First-principles data

[RPBE ΔSCF on r²SCAN+rVV10 geometries] adsorbate-free Ru (0001) facet, N atom (bonded to N and C, and to 2 Ru of the surface) of intact adsorbed benzotriazole, surface coverage 0.99 nm⁻² (remark: its lab check passed, but had no case like this): EB(N 1s) (EF = 0, calibrated to one experimental line) = 398.88 eV